DFT results

compound, system, functional, remark, "zero-point energy correction to the forward activation energy, with hydrogen [eV]", "zero-point energy correction to the forward activation energy, with deuterium [eV]", ZPVE correction to the reverse reaction barrier with H [eV], zero-point energy correction to the reverse barrier for deuterium [eV], "change in reaction energy due to zero-point energy, for hydrogen [eV]", "ZPE(final state) − ZPE(initial state), D isotope [eV]"
Si dangling-bond defect of the Si_2O≡Si type near the interface of SiO2 on Si(001), "1.2 Å into the Si from interface 1, total charge 0, reaction: Si-H + HF → Si-F + H2", r²SCAN, one path at one site in one model; the reactants have a lower arrangement; only H's modes are counted; not checked against measurements, -0.126, -0.089, 0.078, 0.055, -0.204, -0.145
missing O atom near the interface of amorphous Al2O3 with amorphous In3GaZn2O8, "2.4 Å into the amorphous In3GaZn2O8 from interface 2, total charge +2, reaction: H in the O vacancy + H on a nearby anion → the vacancy + H2", r²SCAN, one path at one site in one model; only H's modes are counted; not checked against measurements, -0.133, -0.094, -0.035, -0.025, -0.098, -0.069
C dangling bond (three Si back bonds) near the interface of SiO2 with the polar faces of 4H-SiC, "0.8 Å into the 4H-SiC from interface 2, the C face, (000-1), of 4H-SiC against SiO2, total charge 0, reaction: C-F + H2O → C-OH + HF", r²SCAN, "one path at one site in one model; an end point may not be fully relaxed; the reactants have a lower arrangement; only H's modes are counted, with one too many at the saddle; not checked against measurements", -0.001, -0.001, 0.022, 0.016, -0.023, -0.016